First-principles data

monoclinic Ca<sub>2</sub>GeS<sub>4</sub> [P2<sub>1</sub>/m, No. 11], +2.4% axial strain along [001] at fixed cross-section | DFT-HSE06 | average nearest-neighbor distance ⟨d<sub>NN</sub>⟩ 2.387 Å | smallest first-neighbour distance of calcium 2.830 Å | distance from Ca to its farthest first-shell neighbor 3.032 Å